monoclinic Hg2TeCl2 (P21/m) | HSE06 hybrid DFT | calculated lowest direct bandgap 2.69 eV
Ca2NiWO6 (P21/c) | r2SCAN+U | rigidity modulus 79 GPa | tensile modulus 204 GPa
SrPdF6 (R-3) | r2SCAN+rVV10 | D_calc 4.40 g/cm³ | formation energy ΔEcp relative to the most competing phases 58 meV/atom | E_coh per atom 4.03 eV/atom
LiBi3O4Br2 (Amm2) | r2SCAN+rVV10 | E_f -1.5 eV/atom